Task: estimate the DFT-r2SCAN result for monoclinic HNaO.
Answer: computed band gap 3.67 eV